{"compound": "diamond-cubic Ge", "system": "complex of a nitrogen substitutional and a boron substitutional, total magnetic moment 0 μB for q = 0 and 1 μB for q = -1", "method": "HISS", "remark": "the pair isn't bound at some charges; such values missed their lab check", "0 K emission peak width (FWHM) for capture of a CBM electron by the 0 charge state [eV]": 0.09, "full width at half maximum of the emission band at 0 K for hole capture at charge -1 [eV]": 0.12}
{"compound": "alpha-quartz SiO2", "system": "complex of an oxygen vacancy and magnesium replacing silicon, total magnetic moment 1 μB for q = +1 and 0 μB for q = 0", "method": "HISS", "remark": "such values missed their lab check", "0 K emission peak width (FWHM) for capture of a CBM electron by the +1 charge state [eV]": 0.72}
{"compound": "4H-SiC", "system": "complex of magnesium replacing silicon and boron replacing carbon, on h-site C and h-site Si, spin moment 0 μB for charge +3 and 1 μB for charge +2, metastable state at charge +2", "method": "HSE06", "remark": "it has rearranged away from the named sites; the same atoms are lower as another defect; one charge is never the lowest (negative U); such values missed their lab check", "0 K emission peak width (FWHM) for capture of a CBM electron by the +3 charge state [eV]": 0.38, "full width at half maximum of the emission band at 0 K for hole capture at charge +2 [eV]": 0.40}
{"compound": "diamond cubic Si", "space_group": "Fd-3m", "system": "C on Si's site next to Te on Si's site, net spin 1 μB at charge +1 and 0 μB at charge 0", "method": "HSE06", "remark": "such values missed their lab check", "0 K emission peak width (FWHM) for capture of a CBM electron by the +1 charge state [eV]": 0.15, "full width at half maximum of the emission band at 0 K for hole capture at charge 0 [eV]": 0.15}
{"compound": "monoclinic HfO2", "space_group": "P21/c", "system": "Y on Hf's site next to interstitial H, net spin 1 μB at charge -1 and 0 μB at charge -2, in a metastable form at charge -1", "method": "DD-r2SCAN", "remark": "one charge is never the lowest (negative U); the pair isn't bound at some charges; such values missed their lab check", "0 K emission peak width (FWHM) for capture of a CBM electron by the -1 charge state [eV]": 0.60}
{"compound": "ordered Hf0.5Zr0.5O2", "space_group": "Pc, no. 7", "system": "complex of an interstitial hydrogen atom and tantalum replacing hafnium, total magnetic moment 0 μB for q = -2 and 1 μB for q = -3", "method": "HSE06", "remark": "the host also self-traps holes; such values missed their lab check", "full width at half maximum of the emission band at 0 K for hole capture at charge -3 [eV]": 0.47}
{"compound": "zinc-blende GaP", "space_group": "F-43m", "system": "P on Ga's site, net spin 0 μB at charge +2 and 1 μB at charge +1", "method": "r²SCAN", "remark": "such values missed their lab check", "0 K emission peak width (FWHM) for capture of a CBM electron by the +2 charge state [eV]": 0.15, "full width at half maximum of the emission band at 0 K for hole capture at charge +1 [eV]": 0.23}
{"compound": "bixbyite In2O3", "space_group": "Ia-3", "system": "vacancy of In next to interstitial F, on the In site with 6 O neighbours at a mean 2.19 Å, net spin 2 μB at charge 0 and 1 μB at charge -1", "method": "DD-r2SCAN", "remark": "the same atoms are lower as another defect; one charge is never the lowest (negative U); the host also self-traps holes; such values missed their lab check", "full width at half maximum of the emission band at 0 K for hole capture at charge -1 [eV]": 0.47}
{"compound": "h-BN", "space_group": "P63/mmc", "system": "N on B's site, net spin 1 μB at charge +1 and 0 μB at charge 0", "method": "HISS", "remark": "such values missed their lab check", "full width at half maximum of the emission band at 0 K for hole capture at charge 0 [eV]": 0.69}
{"compound": "wurtzite AlN", "space_group": "P63mc", "system": "Ir on Al's site, net spin 0 μB at charge +2 and 1 μB at charge +1", "method": "HSE06", "remark": "such values missed their lab check", "0 K emission peak width (FWHM) for capture of a CBM electron by the +2 charge state [eV]": 0.51, "full width at half maximum of the emission band at 0 K for hole capture at charge +1 [eV]": 0.51}
{"compound": "C-type Y2O3", "system": "bismuth replacing yttrium, on Y bonded to 6 O at 2.28 Å on average, magnetization 0 μB per cell at charge -2 and 1 μB per cell at charge -3, not the lowest-energy form at charge -3", "method": "r²SCAN", "remark": "one charge is never the lowest (negative U); one charge would lose its carrier to a band; the host also self-traps holes; such values missed their lab check", "full width at half maximum of the emission band at 0 K for hole capture at charge -3 [eV]": 0.48}
{"compound": "wurtzite GaN", "space_group": "P63mc", "system": "In on Ga's site next to a vacancy of Ga, net spin 2 μB at charge -1 and 1 μB at charge -2, in a metastable form at charge -2", "method": "DD-r2SCAN", "remark": "such values missed their lab check", "0 K emission peak width (FWHM) for capture of a CBM electron by the -1 charge state [eV]": 0.41, "full width at half maximum of the emission band at 0 K for hole capture at charge -2 [eV]": 0.37}